Calculated properties

PBEsol ΔSCF on HSE06 geometries gives a Hf atom (bonded to 6 O at 2.01 to 2.16 Å; 4.0 Å from the defect's centre; 4.3 Å into the amorphous HfO2 from the interface) at interstitial O (charge -2; 5.8 Å into the amorphous HfO2 from the interface) in a stack of a-HfO2/a-InGaZnO4 stack (remark: atoms' shifts narrowly missed their lab check; one small model of the interface; includes a wider rearrangement of the stack; atoms move off their sites; the frozen core made Hf's shifts 21% too large in test molecules) a Hf 4f core-level shift with respect to the mean binding energy in the interior of a-HfO2 without the defect of -0.34 eV, a Hf 4f binding energy shift due to initial-state effects, relative to the line averaged over the interior of the amorphous HfO2 before the defect is introduced of -0.41 eV and a screening contribution to the Hf 4f binding-energy shift with respect to the average inside the a-HfO2 without the defect of 0.07 eV.
HSE06 ΔSCF on r2SCAN geometries predicts that the Hf(Si)–B(Si) complex in beta-Si3N4 (charge -1, atom: Hf with 5 N at 1.97 to 2.60 Å, part of the defect) (remark: such values missed their lab check, which had only other elements; the frozen core may make Hf's shifts 10 to 20% too large) has a Hf 4f BE shift referenced to the hafnium-on-silicon defect with charge 0 of -0.58 eV.
r2SCAN ΔSCF on HSE06+D3(BJ) geometries gives a Hf atom (bonded to 6 O at 1.95 to 2.69 Å; 2.5 Å from the defect's centre; 2.5 Å into the amorphous HfO2 from the interface) at an O vacancy (charge +2; 1.1 Å into the amorphous HfO2 from the interface) in a stack of HfO2 (amorphous) on MoS2 (monolayer) (remark: atoms' shifts narrowly missed their lab check; one small model of the interface; the defect has rebonded away from its first site; the frozen core made Hf's shifts 21% too large in test molecules) a Hf 4f core-level shift with respect to the mean binding energy in the interior of a-HfO2 without the defect of 0.01 eV.
r2SCAN ΔSCF gives a Hf atom (bonded to 6 O at 1.99 to 2.27 Å; 3.4 Å from the defect's centre; 3.5 Å into the monoclinic HfO2(010) from the electrode's outer plane) at La on Hf's site (2.8 Å into the monoclinic HfO2(010) from the electrode's outer plane) in a stack of m-phase HfO2(010) film between TiN(001) contacts with 3.7 added oxygen atoms per square nanometer (remark: atoms' shifts narrowly missed their lab check; one small model of the interface; the shift's zero is unsure by a few tenths of an eV; the frozen core made Hf's shifts 21% too large in test molecules) a Hf 4f core-level shift relative to the mean binding energy 3 to 5.5 Å from the metal in defect-free monoclinic HfO2(010) of -0.62 eV.
PBEsol ΔSCF on HSE06 geometries predicts that a Hf atom (bonded to 5 O at 1.94 to 2.35 Å; 1.9 Å from the defect's centre; 1.3 Å into the monoclinic HfO2 from the interface) at an O vacancy (charge -1; spin moment 1 μB; 2.5 Å into the monoclinic HfO2 from the interface) in a stack of monoclinic HfO2(001)/amorphous SiO2 stack (remark: atoms' shifts narrowly missed their lab check; one small model of the interface; the mean of any spin-split line; the frozen core made Hf's shifts 21% too large in test molecules) has a ΔEB(Hf 4f) relative to the average inside defect-free monoclinic HfO2 of -1.57 eV.
PBEsol ΔSCF on HSE06+D3(BJ) geometries predicts that a Hf atom (bonded to 6 O at 1.96 to 2.23 Å; 4.9 Å from the defect's centre; 2.9 Å into the amorphous HfO2 from the interface) at interstitial H (charge +1; 1.7 Å into the amorphous HfO2 from the interface) in a stack of HfO2 (amorphous) on WSe2 (monolayer) (remark: atoms' shifts narrowly missed their lab check; one small model of the interface; includes a wider rearrangement of the stack; the frozen core made Hf's shifts 21% too large in test molecules) has a Hf 4f core-level shift with respect to the mean binding energy in the interior of a-HfO2 without the defect of 0.18 eV, a Hf 4f binding energy shift due to initial-state effects, relative to the line averaged over the interior of the amorphous HfO2 before the defect is introduced of 0.18 eV and a screening contribution to the Hf 4f binding-energy shift with respect to the average inside the a-HfO2 without the defect of 0.00 eV.
LAK ΔSCF on r2SCAN geometries predicts that a Hf atom (bonded to 6 O at 2.01 to 2.20 Å and 1 H at 2.30 Å; bonded to the added H; 3.0 Å into the orthorhombic Hf0.5Zr0.5O2 from the electrode's outer plane that the polarization points away from) at interstitial H (0.9 Å outside the electrode's outer plane that the polarization points away from) in a stack of orthorhombic Hf0.5Zr0.5O2 capacitor with W(001) electrodes and 6.0 excess oxygen atoms per nm² (remark: atoms' shifts narrowly missed their lab check; one small model of the interface; the stack has a lower, rebuilt form; the shift's zero is unsure by a few tenths of an eV; the frozen core made Hf's shifts 21% too large in test molecules) has a Hf 4f binding-energy shift relative to the defect-free orthorhombic Hf0.5Zr0.5O2 mean line, 3–5.5 Å from the metal interface of -0.14 eV.
PBEsol ΔSCF on r2SCAN geometries gives the Ta(Hf)–F(O) complex in ordered Hf0.5Zr0.5O2 (No. 7) (polar orthorhombic phase, Hf and Zr in alternate (001) planes, charge -2, on the O site with 2 Hf at 2.13 to 2.25 Å and 2 Zr at 2.13 to 2.26 Å, atom: Hf with 6 O at 2.05 to 2.21 Å and 1 F at 2.18 Å, 2.2 Å from the defect) (remark: such values missed their lab check, which had only other elements; the frozen core may make Hf's shifts 10 to 20% too large; less sure, as charge may have moved towards the hole) a Hf 4f binding energy shift with respect to the pristine bulk of -0.29 eV.
PBEsol ΔSCF on HSE06 geometries gives a Hf atom (bonded to 7 O at 2.03 to 2.35 Å; 2.8 Å from the defect's centre; 3.1 Å into the amorphous HfO2 from the interface) at an O vacancy with added H (charge +1; 1.7 Å into the amorphous HfO2 from the interface) in a stack of HfO2 on Si(001) (remark: atoms' shifts narrowly missed their lab check; one small model of the interface; atoms move off their sites; the passivant doesn't stay bonded at the defect; the frozen core made Hf's shifts 21% too large in test molecules) a Hf 4f core-level shift with respect to the mean binding energy in the interior of a-HfO2 without the defect of 0.18 eV, a Hf 4f binding energy shift due to initial-state effects, relative to the line averaged over the interior of the amorphous HfO2 before the defect is introduced of 0.37 eV and a screening contribution to the Hf 4f binding-energy shift with respect to the average inside the a-HfO2 without the defect of -0.19 eV.
r2SCAN ΔSCF on HSE06 geometries gives a Hf atom (bonded to 6 O at 2.02 to 2.16 Å; 2.4 Å from the defect's centre; 3.9 Å into the orthorhombic Hf0.5Zr0.5O2 from the interface) at an O vacancy (charge +2; 4.5 Å into the orthorhombic Hf0.5Zr0.5O2 from the interface) in a stack of orthorhombic Hf0.5Zr0.5O2(100) on amorphous SiO2 (remark: atoms' shifts narrowly missed their lab check; one small model of the interface; the alloy is an ordered stand-in; includes a wider rearrangement of the stack; the frozen core made Hf's shifts 21% too large in test molecules) an EB(Hf 4f, with defect) − EB(Hf 4f, same atom without defect) of 0.36 eV.
HSE06 ΔSCF predicts that a Hf atom (bonded to 7 O at 2.03 to 2.30 Å; bonded to the added O; 3.2 Å into the amorphous HfO2 from the interface) at interstitial O (charge -2; 2.7 Å into the amorphous HfO2 from the interface) in a stack of amorphous HfO2 on amorphous In3GaZn2O8 (remark: atoms' shifts narrowly missed their lab check; one small model of the interface; includes a wider rearrangement of the stack; atoms move off their sites; the frozen core made Hf's shifts 21% too large in test molecules) has an EB(Hf 4f, with defect) − EB(Hf 4f, same atom without defect) of -0.70 eV.
PBEsol ΔSCF on r2SCAN geometries gives the V(O)–Zr(Hf) complex in m-HfO2 (charge -2, on the O site with 4 Hf at 2.14 to 2.25 Å, atom: Hf with 6 O at 2.11 to 2.24 Å, 2.0 Å from the defect) (remark: such values missed their lab check, which had only other elements; the ground state's spin is unsure; the frozen core may make Hf's shifts 10 to 20% too large; less sure, as charge may have moved towards the hole) a Hf 4f binding energy shift with respect to the pristine bulk of -1.74 eV.
PBEsol ΔSCF on r2SCAN geometries gives the Hf(In)–Ga(In) complex in bixbyite In2O3 (charge +1, on the In site with 6 O at 2.18 Å and the In site with 6 O at 2.13 to 2.23 Å, atom: Hf with 6 O at 2.06 to 2.18 Å, part of the defect) (remark: such values missed their lab check, which had only other elements; the frozen core may make Hf's shifts 10 to 20% too large) a Hf 4f BE shift referenced to the hafnium-on-indium defect with charge +1 of -0.02 eV.
r2SCAN ΔSCF on HSE06 geometries predicts that a Hf atom (bonded to 7 O at 1.99 to 2.30 Å; 1.3 Å into the amorphous HfO2 from the SiO2/HfO2 interface nearest the channel's lower face) in a stack of Si(001)-supported HfO2/SiO2 containing La dopants (remark: atoms' shifts narrowly missed their lab check; one small model of the interface; a final state kept from drawing electrons into an empty level; the frozen core made Hf's shifts 21% too large in test molecules) has a Hf 4f BE shift (reference: mean peak position inside the amorphous HfO2 film) of 0.39 eV.
r2SCAN ΔSCF on HSE06 geometries predicts that a Hf atom (bonded to 6 O at 1.94 to 2.22 Å; 2.4 Å from the defect's centre; 0.7 Å into the amorphous HfO2 from the interface) at an O vacancy (charge +2; 1.3 Å into the amorphous In2O3 from the interface) in a stack of a-HfO2/a-In2O3 stack (remark: atoms' shifts narrowly missed their lab check; one small model of the interface; includes a wider rearrangement of the stack; the frozen core made Hf's shifts 21% too large in test molecules) has an EB(Hf 4f, with defect) − EB(Hf 4f, same atom without defect) of 0.08 eV.
PBEsol ΔSCF on r2SCAN geometries predicts that Hf on Zr's site next to Nb on Zr's site in monoclinic ZrO2 (P21/c) (charge +1, atom: Hf with 7 O at 2.05 to 2.24 Å, part of the defect) (remark: such values missed their lab check, which had only other elements; the frozen core may make Hf's shifts 10 to 20% too large) has a Hf 4f BE shift referenced to the hafnium-on-zirconium defect with charge 0 of 0.13 eV.